Computed values

r²SCAN run on Zn2As2O7 (zinc pyroarsenate) (C2/c, no. 15) (remark: without LO-TO splitting) finished: highest optical phonon frequency at Γ = 954 1/cm
HSE06 run on Zr3ScCd4 (I4mm, no. 107) (remark: without LO-TO splitting) finished: highest optical phonon frequency at Γ = 234 1/cm